First-principles data

Ti3Mo (No. 65)
functional: DFT (PBEsol)
density of electronic states g(E) within roughly 0.2 eV on either side of the Fermi level: 1.446 states/eV per atom

AgSn (No. 51), at the lattice parameters of AgAl
functional: HSEsol+SOC
density of electronic states g(E) within roughly 0.2 eV on either side of the Fermi level: 0.315 states/eV per atom
average Fermi velocity: 10.41 10⁵ m/s

HfMgAl2 (P4/mmm), on the lattice of HfZnAl2
functional: optB88-vdW
density of electronic states g(E) within roughly 0.2 eV on either side of the Fermi level: 0.248 states/eV per atom
average Fermi velocity: 8.060 10⁵ m/s

LaRh2Zn4 (No. 139), at the lattice parameters of LaRh2Cu4
functional: DFT (PBEsol)
density of electronic states g(E) within roughly 0.2 eV on either side of the Fermi level: 0.569 states/eV per atom

MgY3O (Pm-3m)
functional: r2SCAN meta-GGA
density of electronic states g(E) within roughly 0.2 eV on either side of the Fermi level: 0.478 states/eV per atom

V2Rh (No. 227)
functional: DFT (PBEsol)
density of electronic states g(E) within roughly 0.2 eV on either side of the Fermi level: 0.521 states/eV per atom
isotropic shear modulus μ (Hill approximation): 92.78 GPa
E_Hill: 244.8 GPa
C11: 313.5 GPa
C12: 181.9 GPa
C44: 116.8 GPa

GaBNSb (No. 156)
functional: HISS
density of electronic states g(E) within roughly 0.2 eV on either side of the Fermi level: 0.078 states/eV per atom

Sc2TeSe (No. 166)
functional: r²SCAN-L
density of electronic states g(E) within roughly 0.2 eV on either side of the Fermi level: 0.595 states/eV per atom
average Fermi velocity: 3.066 10⁵ m/s
relative total energy (P63/mmc phase taken as zero): 55.85 meV per atom

Zn3HgS3Te (No. 25), at the lattice parameters of Cd3HgS3Te
functional: DFT (PBEsol)
density of electronic states g(E) within roughly 0.2 eV on either side of the Fermi level: 0.052 states/eV per atom

Ru2Ge (No. 225)
functional: DFT-LDA
density of electronic states g(E) within roughly 0.2 eV on either side of the Fermi level: 1.293 states/eV per atom
average Fermi velocity: 4.536 10⁵ m/s

Lu2TeS (No. 160), at the lattice parameters of Sc2TeS
functional: DFT (PBEsol)
density of electronic states g(E) within roughly 0.2 eV on either side of the Fermi level: 0.118 states/eV per atom

B2 RhY
functional: DFT (PBEsol)
remark: doubtful
density of electronic states g(E) within roughly 0.2 eV on either side of the Fermi level: 0.357 states/eV per atom
average Fermi velocity: 3.722 10⁵ m/s

Mg2Cu3P (No. 166), at the lattice parameters of Mg2Cu3As
functional: LDA (VWN)
density of electronic states g(E) within roughly 0.2 eV on either side of the Fermi level: 0.278 states/eV per atom

LaRh2PtB (No. 123)
functional: DFT (PBEsol)
density of electronic states g(E) within roughly 0.2 eV on either side of the Fermi level: 0.175 states/eV per atom
isotropic shear modulus μ (Hill approximation): 57.67 GPa
E_Hill: 156.9 GPa
C11: 286.6 GPa
C12: 146.8 GPa
C13: 119.4 GPa

hcp gold (No. 194), [11-20] axis strained by +1%, remaining dimensions unchanged
functional: OFR2
density of electronic states g(E) within roughly 0.2 eV on either side of the Fermi level: 0.294 states/eV per atom
average Fermi velocity: 13.19 10⁵ m/s

MgPd2Ga (No. 225)
functional: HSE06 hybrid DFT
density of electronic states g(E) within roughly 0.2 eV on either side of the Fermi level: 0.313 states/eV per atom
average Fermi velocity: 10.96 10⁵ m/s